Simulation summary

ordered SrTi0.5Hf0.5O3 (I4/m, tetragonal) | DFT (PBE) | density: 6.293 g/cm³ | mean distance to the nearest neighbour: 2.124 Å | lattice constant a: 5.679 Å
Ru2AsSe (Pmm2, orthorhombic) | DFT-LDA | density: 9.327 g/cm³ | mean distance to the nearest neighbour: 2.450 Å | lattice constant a: 2.969 Å | lattice constant b: 3.357 Å | lattice constant c: 6.358 Å | mean distance from the Se site to its 6 nearest neighbours: 2.639 Å
Sc3Ta2 (P3m1) | DFT (PBEsol) | density: 8.093 g/cm³ | mean distance to the nearest neighbour: 3.014 Å | lattice constant a: 3.048 Å | lattice constant c: 25.33 Å | mean distance from the Sc site to its 12 nearest neighbours: 3.090 Å
AuScF4 (R-3m, rhombohedral) | DFT (PBE) | density: 6.264 g/cm³ | mean distance to the nearest neighbour: 2.187 Å | lattice constant a: 3.771 Å | lattice constant c: 20.52 Å | mean distance from the Au site to its 8 nearest neighbours: 2.680 Å
NiHf2 (Fm-3m, cubic) | DFT-LDA | density: 12.40 g/cm³ | mean distance to the nearest neighbour: 2.625 Å | lattice constant a: 6.061 Å | mean distance from the Hf site to its 4 nearest neighbours: 2.625 Å
Ti2NbN3 (Immm, orthorhombic) | DFT (PBEsol) | density: 6.569 g/cm³ | mean distance to the nearest neighbour: 2.107 Å | lattice constant a: 3.008 Å | lattice constant b: 4.271 Å | lattice constant c: 9.079 Å | mean distance from the Nb site to its 6 nearest neighbours: 2.166 Å
ZrSi7C8 (P3m1, trigonal) | DFT-LDA | density: 3.671 g/cm³ | mean distance to the nearest neighbour: 1.898 Å | lattice constant a: 3.111 Å | lattice constant c: 20.72 Å | mean distance from the Zr site to its 4 nearest neighbours: 2.110 Å
Hg2SnS2Te (Imm2) | DFT (PBEsol) | density: 8.252 g/cm³ | mean distance to the nearest neighbour: 2.733 Å | lattice constant a: 4.053 Å | lattice constant b: 5.662 Å | lattice constant c: 12.48 Å | mean distance from the Hg site to its 6 nearest neighbours: 2.891 Å
YBiO2Te (I4mm, tetragonal) | DFT (PBE) | density: 7.553 g/cm³ | mean distance to the nearest neighbour: 2.517 Å | lattice constant a: 3.979 Å | lattice constant c: 12.70 Å | mean distance from the Y site to its 4 nearest neighbours: 2.267 Å
ordered Hf0.5Zr0.5C (Fd-3m, cubic) | DFT (PBEsol) | density: 9.771 g/cm³ | mean distance to the nearest neighbour: 2.315 Å | lattice constant a: 9.278 Å
Na2PdF6 (Fm-3m, cubic) | DFT (PBEsol) | density: 3.664 g/cm³ | mean distance to the nearest neighbour: 2.106 Å | lattice constant a: 7.846 Å | mean distance from the Na site to its 12 nearest neighbours: 2.774 Å
MoTaS4 (P-6m2) | rev-vdW-DF2 | density: 6.028 g/cm³ | mean distance to the nearest neighbour: 2.443 Å | lattice constant a: 3.245 Å | lattice constant c: 12.24 Å | mean distance from the Ta site to its 6 nearest neighbours: 2.459 Å
ScTaO4 (P21, monoclinic) | DFT (PBEsol) | density: 7.425 g/cm³ | mean distance to the nearest neighbour: 2.013 Å | lattice constant a: 4.999 Å | lattice constant b: 5.059 Å | lattice constant c: 5.202 Å | β of the conventional cell: 99.71 °
Cs2AgInCl6 double perovskite (Fm-3m), +1.5% biaxial strain in the (001) plane | DFT (PBEsol) | density: 4.093 g/cm³ | mean distance to the nearest neighbour: 2.770 Å | shortest distance from Cs to its first shell of neighbours: 3.676 Å | longest distance from Cs to its first shell of neighbours: 3.726 Å | strain normal to the (001) plane: -1.334 %
Al4SbN3 (Cm, monoclinic) | r2SCAN meta-GGA | density: 3.799 g/cm³ | mean distance to the nearest neighbour: 1.969 Å | lattice constant a: 11.63 Å | lattice constant b: 3.210 Å | lattice constant c: 6.469 Å | β of the conventional cell: 100.4 °
ordered Si0.5Ge0.5 (I-4m2, tetragonal) | DFT (PBE) | density: 4.843 g/cm³ | mean distance to the nearest neighbour: 2.582 Å | lattice constant a: 4.972 Å | lattice constant c: 2.794 Å | mean distance from the Ge site to its 6 nearest neighbours: 2.653 Å
GaSb, under biaxial strain of +2.4% in the (110) plane | DFT-LDA | density: 5.527 g/cm³ | mean distance to the nearest neighbour: 2.641 Å | shortest distance from Sb to its first shell of neighbours: 2.641 Å | longest distance from Sb to its first shell of neighbours: 2.668 Å | strain normal to the (110) plane: -1.214 %; vs experimental value: unstrained GaSb (F-43m): density = 5.6137 g/cm³ (single crystal, 298 K)
Zn6As3BrCl2 (P31m, trigonal) | PBE+D3(BJ) | density: 4.385 g/cm³ | mean distance to the nearest neighbour: 2.428 Å | lattice constant a: 7.110 Å | lattice constant c: 6.641 Å | mean distance from the As site to its 4 nearest neighbours: 2.372 Å
InB7N8 (Cm, monoclinic) | PBE+D3(BJ) | density: 2.774 g/cm³ | mean distance to the nearest neighbour: 1.493 Å | lattice constant a: 16.90 Å | lattice constant b: 2.539 Å | lattice constant c: 8.718 Å | β of the conventional cell: 104.4 °
AlGaO3 (R3c, rhombohedral) | DFT-LDA | density: 5.438 g/cm³ | mean distance to the nearest neighbour: 1.866 Å | lattice constant a: 4.840 Å | lattice constant c: 13.07 Å | mean distance from the Ga site to its 6 nearest neighbours: 1.983 Å
Li2CuTeS3I (Cm, monoclinic) | DFT (PBE) | density: 3.661 g/cm³ | mean distance to the nearest neighbour: 2.420 Å | lattice constant a: 8.778 Å | lattice constant b: 7.605 Å | lattice constant c: 5.831 Å | β of the conventional cell: 93.97 °
InBPSb (R3m, rhombohedral) | DFT (PBE) | density: 5.173 g/cm³ | mean distance to the nearest neighbour: 2.209 Å | lattice constant a: 3.952 Å | lattice constant c: 19.82 Å | mean distance from the B site to its 4 nearest neighbours: 2.290 Å
CaZn2BiSb (Pmmm, orthorhombic) | DFT (PBEsol) | density: 5.923 g/cm³ | mean distance to the nearest neighbour: 2.704 Å | lattice constant a: 4.332 Å | lattice constant b: 5.439 Å | lattice constant c: 5.969 Å | mean distance from the Bi site to its 4 nearest neighbours: 2.665 Å
CsCoCl3 (R-3m, rhombohedral) | DFT (PBEsol) (remark: not the ground state) | density: 4.015 g/cm³ | mean distance to the nearest neighbour: 2.621 Å | lattice constant a: 7.063 Å | lattice constant c: 25.69 Å | mean distance from the Co site to its 6 nearest neighbours: 2.407 Å